First-principles data

* fcc Ir (Fm-3m), Co substituting for Ir, 1 in 27: PBEsol (remark: doubtful) substitution energy E_sub 0.14 eV
* CdI2-type MgBr2, Te atom occupying a Br lattice site, under -0.5% of biaxial strain in the (0001) plane, 1 in 18: LDA (remark: doubtful: it includes the strain energy of another functional's geometry) substitution energy E_sub 3.50 eV